{"compound": "Ba1 Na1 Sb1", "space_group": "Pnma", "method": "r2SCAN+rVV10, averaged at 300 K", "average effective mass of holes [mₑ]": 0.74}
{"compound": "ThCo2B2C", "space_group": "I4/mmm", "method": "DFT (PBEsol)", "electron-phonon resistivity at 300 K [uOhm cm]": 21}
{"compound": "Li1 S2 Sc1", "space_group": "P-3m1", "method": "r2SCAN+rVV10", "cell volume per atom [A^3/atom]": 18}
{"compound": "Cu1 K1 Sr2", "space_group": "P-3m1", "method": "DFT (PBEsol)", "electron-phonon resistivity at 300 K [uOhm cm]": 15}
{"compound": "Ca1 Rb2 S2", "space_group": "Ibam", "method": "r2SCAN+rVV10", "net magnetization [μB/atom]": 0.0}
{"compound": "Hg1 P1 S1 Se2", "space_group": "P-1", "method": "r2SCAN+rVV10", "heat of formation [eV per atom]": -0.2}
{"compound": "Nb4NiB", "space_group": "P4/mcc", "method": "r2SCAN+rVV10", "ρ [g/cm3]": 8.41, "E_compound − E_competing phases [meV per atom]": 55, "atomization energy per atom [eV per atom]": 6.72, "DOS at the Fermi level [per eV per atom]": 0.53}
{"compound": "PbS", "space_group": "Cmcm", "method": "rev-vdW-DF2", "ρ [g/cm3]": 7.61, "E_compound − E_competing phases [meV per atom]": 38, "experiment": "PbS (rock salt, Fm-3m): density = 7.6 g/cm³ (300 K)"}
{"compound": "L12 ScRh3", "method": "r2SCAN meta-GGA", "net magnetization [μB/atom]": 0.0}
{"compound": "Gd1 H2 Ir1", "space_group": "Cmcm", "method": "r2SCAN meta-GGA", "ρ [g/cm3]": 11.67, "E_compound − E_competing phases [meV per atom]": 3, "atomization energy per atom [eV per atom]": 4.67, "DOS at the Fermi level [per eV per atom]": 0.10}
{"compound": "chalcopyrite copper gallium sulfide", "method": "a calculation of effective masses (r2SCAN on HSE06+D3's structure, without spin-orbit coupling)", "average effective mass of holes [mₑ]": 0.90, "electron effective mass for density of states calculations [mₑ]": 0.19, "effective electron mass mn* in the direction of lowest mass [mₑ]": 0.19, "effective electron mass mn* in the direction of largest mass [mₑ]": 0.21, "splitting between the lowest and next conduction bands at the conduction band minimum [eV]": 0.90, "m*_DOS,h [mₑ]": 0.91, "experiment": "hole mass = 0.69 m_e (chalcopyrite), electron mass = 0.13 m_e (phase-shift-difference)"}
{"compound": "KIrTe2", "space_group": "R-3m", "method": "r2SCAN+rVV10", "computed band gap Eg [eV]": 1.1}